## Rb₂HfBr₂Cl₄ (I4/mmm)
r²SCAN+rVV10 results
E_form: -2.19 eV/atom